Computed values

LAK on r2SCAN geometries run on non-crystalline In–Ga–Zn oxide with [In]:[Ga]:[Zn] = 5:1:6, O atom (neighbours Ga at 1.87 Å (which has 3 O), Zn at 1.92 Å (4 O), Zn at 2.04 Å (5 O), In at 2.43 Å (6 O); 2.78 Å from the defect) at an O vacancy holding one H (charge 0; as H on metal; the missing O was bonded to 1 In, 1 Ga and 1 Zn; nearest metals Zn at 1.7 Å, Ga at 1.8 Å, In at 2.3 Å, Zn at 3.4 Å and Zn at 3.5 Å) (remark: not checked against measurements; a learned potential made the glass; it may ionize in a larger cell; this form is never the stable one in HSE06) finished: ¹⁷O isotropic hyperfine coupling constant = -37.9 MHz, ¹⁷O hyperfine tensor eigenvalue closest to zero = -26.7 MHz, intermediate-magnitude ¹⁷O A-tensor principal component = -27.3 MHz, oxygen-17 principal hyperfine parameter A of largest magnitude = -59.6 MHz